Formula	System	Functional	Remark	Result
OH-terminated amorphous SiO2 (4.1 OH/nm²)	reaction O-H* + SiH4 → O-SiH3* + H2 (first ligand exchange), 1.45 nm² cell	rev-vdW-DF2//r²SCAN+rVV10	r2SCAN+rVV10 missed its lab check on barriers; one patch of a glass that a learned potential made	activation energy with respect to the adsorbed reactant 1.48 eV; ETS − E(separated reactants) 1.17 eV; reverse barrier from the adsorbed products 2.03 eV; maximum uphill energy along the full pathway through desorption, from any state to any later one 1.48 eV
β-phase Si3N4(0001) with surface group densities of 6.0 nm⁻² (NH2) and 6.0 nm⁻² (NH)	reaction N-H* + N-SiH2(NHtBu)* → (N)2SiH2* + tBuNH2 (later ligand exchange; following N-H* + SiH2(NHtBu)2 → N-SiH2(NHtBu)* + tBuNH2; the grafted Si is bonded to one NH of the surface), 1.50 nm² cell	HSE06-D3(BJ)//r²SCAN+rVV10	r2SCAN+rVV10 missed its lab check on barriers	forward activation energy 1.97 eV; reverse barrier from the adsorbed products 1.68 eV
Si(100)-(2×1), with one H on each dimer atom	reaction Si-H* + HfI4 → Si-HfI3* + HI, 1.18 nm² cell	r²SCAN+rVV10	this method missed its lab check on barriers	energy barrier with respect to the adsorbed state 1.72 eV; energy of the transition state with respect to the separated reactants 1.26 eV
otherwise H-passivated Si(001)-2×1 surface	reaction SiH3* + H* → SiH2* + H2(g) (elimination from an adsorbed fragment; the group's H leaves with the other site's H, and its Si atom bonds to that site) at neighbouring atoms of two dimers in one row (Ge-SiH3 and Ge-H), 2.36 nm² cell	rev-vdW-DF2//r²SCAN+rVV10	not checked against measurements	forward activation energy 2.34 eV; reverse barrier from the adsorbed products 1.50 eV